## α-cristobalite SiO2(101) with 4.9 single silanols per nm², reaction La-O-H* + ZnEt2 → La-O-ZnEt* + C2H6 (next cycle's ligand exchange; following O-H* + LaCp3 → O-La(C5H5)2* + CpH and then O-La(C5H5)2* + H2O → O-La(C5H5)(OH)* + CpH and then O-La(C5H5)(OH)* + H2O → O-La(OH)2* + CpH; the grafted La is bonded to two O and two OH of the surface), 1.63 nm² cell
HSE06-D3(BJ)//r2SCAN+rVV10 results
remark: the starting surface has a lower form
lowest unoccupied energy level of the product slab with respect to vacuum, without any gaseous by-product: -1.18 eV

## vacant N site near the boundary between SiO$_2$ and GaN(1$\bar{1}$00), 0.5 Å into the GaN from interface 1, at a site bonded to 3 Ga + 1 Si
HISS results
remark: one site in one model; includes a wider rearrangement of the stack; the carrier is trapped on other atoms nearby; the same calculation in HSE06 missed its lab check
E$_t$ − E$_v$ (+1/0), GaN: 3.34 eV
E$_t$ − E$_v$ (0/-1), GaN: 3.63 eV

## 3C-silicon carbide [F$\bar{4}$3m], (B$_\text{Si}$ + Al$_\text{Si}$) complex, 3C polytype, charge -1, spin 1/2, about Cs symmetry, nucleus: Si with 4 C at 1.88 to 1.90 Å, 1.89 Å from the atom with the most spin, mean of 2 alike
PBEsol on HSE06 geometries results
atomic spin population (Voronoi partitioning): 0.008 electrons

## rock salt AlN with Nd on 4.17% of the cation sites, stress-free, one quasi-random Al46Nd2N48 cell
PBEsol results
remark: the same calculation in r2SCAN+rVV10 missed its lab check
energy relative to the wurtzite phase: 293.7 meV per formula unit